Computed values

| crystal | theory | remark | minimum migration barrier over directions, relative to the bulk value [eV] | migration barrier in the easiest direction minus the bulk's, plus the segregation energy [eV] |
|---|---|---|---|---|
| diffusion of the Al self-interstitial along the Σ9 (221)[1-10] symmetric tilt grain boundary in CsCl-type RuAl | DFT-r2SCAN | not checked against measurements; a path might leave an antisite behind; may depend on the cell's width; the defect's lowest form includes an antisite, and might come apart | 2.17 | -2.82 |